Calculated properties

When Rh growth on Rh(100) by thermal ALD, half-cycle A: Rh(CH2CHCH2)3, half-cycle B: O3 (doses: 10 Pa for 2 s then 100 Pa for 10 s, with 5 s purges) is calculated with a mean-field microkinetic model on rev-vdW-DF2 (worse than guessing on published processes) (remark: this model missed its lab check; the precursor already loosens a ligand as it lands; the model has no sink for the precursor's carbon, so any that stays limits growth; saturation is unsure, as dense layers rebuild the surface; self-limited growth), the net Rh growth per cycle (100 °C) is 1.7 atoms/nm², the net Rh growth per cycle (200 °C) is 1.8 atoms/nm², the net Rh growth per cycle (300 °C) is 1.6 atoms/nm² and the net Rh growth per cycle (400 °C) is 1.6 atoms/nm².
We ran HSE06 on r2SCAN+rVV10 geometries on antipolar orthorhombic (Pbca) ZrO2 with Sc on 3.12% of the cation sites and H on 1.56% of the anion sites (stress-free, one quasi-random Zr31ScO63H cell) (remark: not checked against measurements) and found that its highest filled level relative to the polar Pca21 phase's (aligned at the anions) is -0.07 eV and its lowest empty level relative to the polar Pca21 phase's (aligned at the anions) is -0.18 eV.
We ran optB88-vdW//rev-vdW-DF2 on atomic Cl coadsorbed with a pre-existing C adlayer (8.6 atoms nm⁻²) on Al-terminated Al3Ti(110) (cell cross-section 1.4 nm^2) (remark: the same calculation in rev-vdW-DF2 missed its lab check on clean surfaces; the surface itself rearranges; the layer rearranges into a lower form than its reference; may include a further rebuilding of the surface) and found that its adsorption energy (negative if bound) is -4.55 eV and its change in adsorption energy from the clean surface (positive if weaker) is -0.85 eV.
When manganese substituting for molybdenum next to one hydrogen adatom in free-standing monolayer 2H-MoTe2 is calculated with dielectric-dependent range-separated hybrid r2SCAN, the most stable charge with Fermi level in mid gap is 0.00 e, the highest stable charge is 1 e and the lowest stable charge is -1 e.
When a complex of zinc substituting for aluminum and carbon substituting for aluminum in alpha-Al2O3 (charge +2, spin 1, about C1 symmetry, nucleus: Zn with 5 O at 1.92 to 2.12 Å, part of the defect, 1.96 Å from the atom with the most spin) is calculated with PBEsol on HSE06 geometries, the net spin on the atom (in its Voronoi cell) is 0.065 electrons.
When a Si dangling bond (three O back bonds) near the SiO2/Si(001) interface (model 4) (3.8 Å into the amorphous SiO2 from interface 1, total charge +1, reaction: Si-H + H on an anion → bare Si + H2) is calculated with HSE06 hybrid DFT (remark: one path at one site in one model; the bonds that change differ from those named; the reactants have a lower arrangement; this method missed its lab check), the forward barrier is 0.53 eV and the reaction energy (final less initial state) is -0.28 eV.
We ran HSE06 on r2SCAN geometries on Cd on Ga's site at the threading mixed (a+c) dislocation in GaN [P6_3mc, #186] (1/3⟨11-23⟩ dislocation on (1-100), line parallel to [0001], energetically preferred core among those found, defect–defect distance along the line 10.4 Å) (remark: the same calculation in r2SCAN missed its lab check in Si; may not be converged with the cell's size) and found that its binding energy to the dislocation (positive if they attract, charge -1) is 1.84 eV and its binding energy to the dislocation (positive if they attract, charge 0) is 2.83 eV.
When the recoil ejection of In from the surface of clean InP(110) surface (single trajectory, In bonded to 3 P atoms of the slab and 0.64 Å lower than the highest atom, given 6.812 eV of kinetic energy along the outward normal, 1.47 nm² supercell, T = 0 K) is calculated with r2SCAN molecular dynamics, the gain in potential energy (at 16.02 fs) is 0.56 eV, the gain in potential energy (at 33.39 fs) is 1.51 eV, the gain in potential energy (at 49.52 fs) is 2.41 eV, the gain in potential energy (at 71 fs) is 3.01 eV, the gain in potential energy (at 93.94 fs) is 3.35 eV and the gain in potential energy (at 114.25 fs) is 3.64 eV.
When a metal with a share of the trapped electrons at an O vacancy holding one H (charge -1; with two electrons trapped on metals) in non-crystalline Ga2O3 is calculated with LAK ΔSCF on r2SCAN geometries (remark: not checked against measurements; a learned potential made the glass; without the cell's charged background, about 0.2 eV higher per unit of positive charge; some sites aren't minima in HSE06; some sites include a lasting rearrangement of the glass), the core-level Ga 2p binding-energy shift (relative to its element's mean in the defect-free film, mean over the 8 sites where it's bonded to 4 O) is -0.64 eV.
We ran transition-state theory on r2SCAN-D4//PBE0-D3(BJ) on the gas-phase reaction Mo(iPr-amd)3 + NH3 → Mo(NH2)(iPr-amd)2 + HiPr-amd (iPr-amd: N,N'-diisopropylacetamidinato) (remark: not checked against measurements; the saddle lies below the separated products; a ground state's spin is unsure; the barrier from the reactants' complex may be much higher) and found that its log10 of the rate per molecule in s⁻¹ under 100 Pa of the co-reactant (200 °C) is -0.8, its log10 of the rate per molecule in s⁻¹ under 100 Pa of the co-reactant (300 °C) is 0.8 and its log10 of the rate per molecule in s⁻¹ under 100 Pa of the co-reactant (400 °C) is 1.0.
When iridium substituting for zinc in ZnTe [F-43m, #216] is calculated with r2SCAN+rVV10 with HSE06 band edges (remark: spin-orbit coupling matters here, and is left out; less sure for a partly filled d or f shell; a charge may not be stable), the transition level above valence band (+2/+1) is 0.17 eV, the transition level below conduction band (+2/+1) is 2.15 eV, the transition level above valence band (-1/-2) is 2.25 eV and the transition level below conduction band (-1/-2) is 0.07 eV.
We ran rev-vdW-DF2 on the transition state for O diffusion into Ir(100) (O areal density 1.7 nm⁻², path endpoints: lowest-energy sites on the surface and up to 2.15 Å below it) (remark: the real surface reconstructs, unlike this one) and found that its vibrational frequency of O in the fixed host (lower of two modes across the path) is 439 cm⁻¹ and its vibrational frequency of O in the fixed host (higher of two modes across the path) is 505 cm⁻¹.
When anatase-type TiO2 containing 1 oxygen vacancy and 2 Ti-site Er for every 8 formula units (most favorable arrangement found, P1 symmetry, no external stress, a ≤ b in the ideal anatase frame) is calculated with DFT-LDA (remark: not checked against measurements; the anatase cell is probably only metastable; includes local shifts around the defects), the mean polar displacement of Ti along b is 0.191 Å, the mean polar displacement of Ti along c is 0.090 Å and the ionic polarization from formal charges is 30.3 μC/cm².
When ZnTe (F-43m) with Li on 1.56% of the Zn sites (2.8×10²⁰ cm⁻³) (periodic array of neutral dopants, at the undoped r2SCAN+rVV10 lattice, no spin-orbit coupling) is calculated with r2SCAN meta-GGA (remark: the same calculation in HSE06 missed its lab check), the rise of the absorption edge (undoped host with as many holes in rigid bands) is 0.198 eV, the optical effective mass (undoped host with as many holes in rigid bands) is 0.509 m_e and the unscreened plasma energy (undoped host with as many holes in rigid bands) is 0.868 eV.
We ran r2SCAN+rVV10 with HSE06 band edges on arsenic at an interstitial site in Mg3CdTe4 [P-43m, #215] (atomically ordered alloy, growth limit most favourable to defect formation, arsenic chemical potential of 0 eV measured from the element) (remark: a lower state may be missing; the guest may have taken a host atom's site; an unsure finite-size correction; not checked against measurements) and found that its formation energy with Fermi level at valence band top (charge +3) is 0.22 eV.
We ran DFT (PBEsol) on randomly placed Pd atoms on Al sites in Al3Sc [Pm-3m, #221] (defect-to-lattice-site ratio 12.0:100, corresponding to 16% of the aluminum positions) and found that its density is 4.08 g/cm³ and its volume change from the perfect crystal with as many sites (uncertain by 0.5 points or more) is -1.5 %.
When ZnO, layered hexagonal, buckling suppressed by constraint, Mn dopant on 16.7% of cation sites (zero stress, one Zn40Mn8O48 special quasirandom structure (SQS)) is calculated with DFT-LDA (remark: not checked against measurements; a structure has almost no gap, so the k-mesh may be too coarse; sensitive to the k-mesh or electronic state), the energy relative to the wurtzite phase is 106.7 meV per formula unit.
When a complex of nitrogen at an interstitial site and nitrogen substituting for carbon in 4H-SiC (4H polytype, charge +1, Cs symmetry, atom: the defect's N nearest to C, with 1 C and 2 Si as neighbours) is calculated with r2SCAN meta-GGA, the single-atom (Einstein) wavenumber (stiffest axis, with all other atoms held) is 968 cm-1, the single-atom (Einstein) wavenumber (middle axis, with all other atoms held) is 961 cm-1 and the single-atom (Einstein) wavenumber (softest axis, with all other atoms held) is 339 cm-1.
When In migration by the vacancy mechanism in Ti2CN [I41/amd] (an ordered alloy, on Ti's site, paired with a vacancy of Ti) is calculated with RPBE on r2SCAN geometries (remark: not checked against measurements), the solute-vacancy binding energy (positive if they attract) is 0.14 eV.
When an antiparallel bilayer of MgCl2 on PtSe2 in AbC CbA stacking (sites lettered from the bottom, anions in capitals, strained to a common lattice) is calculated with r2SCAN+rVV10 (remark: not checked against measurements), the energy relative to AbC AcB stacking is 53.02 meV per unit cell, the interlayer spacing between the facing atomic planes is 3.817 Å and the electrostatic potential step (vacuum above minus below) is 78.1 mV.
We ran DFT (PBEsol) on the band of the Si-H stretch of SiH2 bonded to Cl and Ge (the lower in wavenumber of 2 such; one mode per cell) at the reacting site after the step SiH2Cl2(g) → SiH2Cl* + Cl* (at two bonded surface atoms (bare Si and bare Ge)) on otherwise H-passivated (110) surface of Si (supercell cross-section 1.3 nm²) (remark: not checked against measurements; the product may have lower forms; rough, from few k-points) and found that its infrared intensity (per cell, summed over both in-plane directions) is 74 km/mol.
When an O atom (bonded to 3 In and 1 Ga; 3.68 Å from the defect) at interstitial H (charge +1; as a hydroxyl; nearest metals In at 2.5 Å, In at 2.7 Å, In at 2.9 Å, In at 3.0 Å and In at 3.1 Å) in amorphous indium gallium oxide with an atomic In:Ga ratio of 3:1 is calculated with LAK on r2SCAN geometries (remark: such values missed their lab check; a learned potential made the glass), the quadrupole coupling C_Q of ¹⁷O is -1.83 MHz.
When hydrolysis of the Si–N bond in the silicon nitride cluster model SiF3-NHSiH3 by water in aqueous solution (associative mechanism, in pure water, 4 extra water molecules treated explicitly) is calculated with DLPNO-CCSD(T)/CBS//B3LYP-D4 plus ωB97M-V/SMD solvation (remark: this method missed its lab check; the change with temperature is unreliable; rough, as its top isn't a saddle; ωB97M-V's Si-N barriers are far below those from measured etch rates), the log10 of the Eyring rate per bond in s⁻¹ (80 °C, in pure water) is 7.0 and the log10 of the Eyring rate per bond in s⁻¹ (160 °C, in pure water) is 6.5.
We ran r2SCAN+rVV10 + harmonic transition-state theory on rescaled r2SCAN geometries and vibrations on diffusion of interstitial chlorine in RhSi [Pnma, #62] (parallel to [010], the direction of highest diffusivity, in 1 bar HCl + 1 bar H2, treated as a dilute solid solution with no compound phases, at equilibrium Cl replaces one Si and pushes it off its site) (remark: not checked against measurements; the small cell strains the saddle, raising its energy; one hop wasn't confirmed by a DFT saddle, so a barrier may be higher) and found that its log10 of the permeability in atoms/(m s) (100 °C) is -78.5, its log10 of the permeability in atoms/(m s) (400 °C) is -35.8 and its log10 of the permeability in atoms/(m s) (800 °C) is -16.0.